Task: estimate the r²SCAN result for SnTi2S4 in C2/m, monoclinic.
Answer: zz component of the Ti electric-field-gradient tensor in its principal axis system -1.67 ×10²¹ V/m², EFG asymmetry (Ti) 0.22, absolute value of eQV_zz/h at the titanium nucleus 9.96 MHz, highest Ti NQR frequency 2.12 MHz, zz component of the Sn electric-field-gradient tensor in its principal axis system -13.1 ×10²¹ V/m² and EFG asymmetry (Sn) 0.84

Task: estimate the r²SCAN result for Fe8NbMg3 in R3m, rhombohedral.
Answer: zz component of the Nb electric-field-gradient tensor in its principal axis system -0.24 ×10²¹ V/m², EFG asymmetry (Nb) 0.00, absolute value of eQV_zz/h at the niobium nucleus 1.84 MHz and highest Nb NQR frequency 0.307 MHz